Calculated properties

According to PBEsol, CaO2 (Immm) (P = 5 GPa) has an average volume per atom of 12.0 Å³/atom.

According to HISS, AlB5P5As (Pm) (+2% uniaxial strain along [010]) has an average volume per atom of 13.3 Å³/atom.

At the SCAN+rVV10 level, Mg2SnGeN4 (Pmn21) shows an average volume per atom of 12.6 Å³/atom.

At the HSE06 level, Pb3CdTe3S (Pmmm) shows an average volume per atom of 31.1 Å³/atom.